Computed values

Compound  Symmetry  System  Theory  Remark  Surface energy [J/m2]
hafnium niobium nitride Hf4NbN5  I4/m, No. 87  (310) facet  PBEsol  -  1.65
YSb15Br48(001)  Cm, No. 8  -  r²SCAN+rVV10  -  0.14
intermetallic CuAuSn(10-11)  P6_3/mmc, No. 194  -  r2SCAN  perhaps lowered by a distortion  0.03
AlCuSeS(011)  I2_12_12_1, No. 24  -  r2SCAN  -  0.55
scandium platinum silicide ScPt2Si  Cmcm, No. 63  (112) facet  r2SCAN  -  1.66
hafnium molybdenum oxide Hf15MoO32  Cm, No. 8  (001) facet  r2SCAN  -  1.24
LaIr2O6  P-31m  (2-1-12) surface  r2SCAN  -  1.21
bismuth gallium oxide Bi2GaO5  C2/c, No. 15  (20-1) facet  r2SCAN  -  0.56
Gd4As3  I-43d  (111) surface  r²SCAN+rVV10  -  1.30
intermetallic Zr5Al4(10-11)  P6_3/mcm, No. 193  -  r2SCAN  -  1.88
Cu5Zn8  I-43m  (411) surface  PBEsol  -  1.53
rock-salt TbSe(100)  Fm-3m, No. 225  -  r²SCAN+rVV10  -  0.67
intermetallic Nb4Re(11-26)  R-3m, No. 166  -  r2SCAN  -  2.85
calcium manganese nitride Ca6MnN5  P6_3/mcm, No. 193  (10-13) facet  r2SCAN  may be polar  1.03
intermetallic WRu3(0001)  P-6m2, No. 187  -  r2SCAN  -  2.43
lithium zirconium telluride LiZr2Te4  P2/m, No. 10  (001) facet  r²SCAN+rVV10  -  0.33
lanthanum copper silicide LaCuSi  P6_3/mmc, No. 194  (10-13) facet  r2SCAN  -  1.22
Sc6Se5S  C2/m  (10-1) surface  r2SCAN  -  0.60
intermetallic Hf3MnFe8(01-12)  R3m, No. 160  -  r2SCAN  -  2.51
Al3O3N(02-21)  R-3m, No. 166  -  r²SCAN+rVV10  -  2.42
silver cadmium indium sulfide AgCdInS3  C222_1, No. 20  (110) facet  r²SCAN+rVV10  -  0.60
intermetallic SrPd2Pt3(11-21)  P6/mmm, No. 191  -  r2SCAN  -  1.54
ordered MgTe0.75S0.25(122)  Pmm2, No. 25  -  r2SCAN  -  0.41
Al24Ga7SbN32(010)  Cm, No. 8  -  r2SCAN  -  2.27
Y4Mg3Co2  P2/m  (10-1) surface  r²SCAN+rVV10  -  0.99
intermetallic LiPt2(100)  Fd-3m, No. 227  -  r2SCAN  -  1.44
Ag23NaS8F8(110)  P1, No. 1  -  r2SCAN  -  0.35
magnesium cobalt silicide MgCoSi2  Cmcm, No. 63  (100) facet, without spin polarization  r2SCAN  -  1.32
silver magnesium gallium sulfide AgMg2GaS4  I-42m, No. 121  (102) facet  r²SCAN+rVV10  -  0.72
scandium gallium antimonide Sc10Ga3Sb3  P-62m, No. 189  (0001) facet  r²SCAN+rVV10  -  1.21
Cu4Th3P4O2(105)  I4/mmm, No. 139  -  r2SCAN  -  1.06
K3MoCl6  P21/c  (010) surface  r²SCAN+U+rVV10  -  0.31